Computed values

Task: estimate the RPBE result for interstitial fluorine in the Σ5 (210)[001] symmetrical tilt boundary of L1_2-ordered Al₃Sc (0.89 solute atoms per nm²) (remark: not checked against measurements).
Answer: segregation energy from the same sort of site in bulk Al3Sc (negative if bound) (most stable site) -1.07 eV